First-principles data

Hf5Nb3CN7 (space group Pm), neutral Nb vacancy (site 2 of 3), 32-atom cell | HSEsol | density of electronic states g(E) within roughly 0.4 eV on either side of the Fermi level: 0.224 states/eV per atom
Pd5AuIn2 (space group I4/mmm), neutral Pd vacancy (next to 4 In and 8 Pd), 32-atom cell | DFT-PBEsol (remark: doubtful) | density of electronic states g(E) within roughly 0.4 eV on either side of the Fermi level: 0.483 states/eV per atom
V2TaMoS8 (space group Pmm2) | rVV10 | density of electronic states g(E) within roughly 0.4 eV on either side of the Fermi level: 0.463 states/eV per atom | spin polarisation near the Fermi level: -18.51 % | largest single-site spin moment (m_max): 0.857 Bohr magnetons
Pd2Au (space group I4/mmm), neutral antisite Au on the Pd sublattice, 27-atom cell | DFT (LDA) | density of electronic states g(E) within roughly 0.4 eV on either side of the Fermi level: 1.198 states/eV per atom
Sr2Au3AgAl4 (space group C222), Ga incorporated on the Al sublattice (site 3 of 3), 1 in 12 | optB88-vdW | density of electronic states g(E) within roughly 0.4 eV on either side of the Fermi level: 0.473 states/eV per atom
A15 V3Pd, Si incorporated on the Pd sublattice, 12.5% Si | r2SCAN+SOC | density of electronic states g(E) within roughly 0.4 eV on either side of the Fermi level: 1.086 states/eV per atom
Zr5ZnSn3 (space group P63/mcm) | DFT-HSE06 | density of electronic states g(E) within roughly 0.4 eV on either side of the Fermi level: 0.581 states/eV per atom
TiPt2Se3Te3 (space group P3m1), neutral Pt vacancy (next to 3 Se and 3 Te), 36-atom cell | r2SCAN+D3(BJ)-ATM (remark: doubtful) | density of electronic states g(E) within roughly 0.4 eV on either side of the Fermi level: 0.436 states/eV per atom | largest single-site spin moment (m_max): 0.473 Bohr magnetons
TiTaAl2 (space group P4/mmm), neutral Al vacancy, 32-atom cell | DFT-HSE06 | density of electronic states g(E) within roughly 0.4 eV on either side of the Fermi level: 0.490 states/eV per atom
Mg3YScCo2 (space group C2/m) | optB88-vdW | density of electronic states g(E) within roughly 0.4 eV on either side of the Fermi level: 0.834 states/eV per atom
Nb4Co3 (space group P6/mmm) | HISS | density of electronic states g(E) within roughly 0.4 eV on either side of the Fermi level: 0.554 states/eV per atom
Pd2Cu (space group I4/mmm) | DFT-PBEsol | density of electronic states g(E) within roughly 0.4 eV on either side of the Fermi level: 1.165 states/eV per atom